Calculated properties

Within DFT-HSE06, Y<sub>2</sub>CuPd (Fm-3m) is found to have an electronic DOS in a window of about ±0.2 eV centered on the Fermi energy of 0.590 states/eV per atom and an average Fermi velocity of 6.231 10⁵ m/s.
WRuIrRh (Pmmm) was studied in mBEEF, where its electronic DOS in a window of about ±0.2 eV centered on the Fermi energy equals 0.405 states/eV per atom and its average Fermi velocity equals 6.036 10⁵ m/s.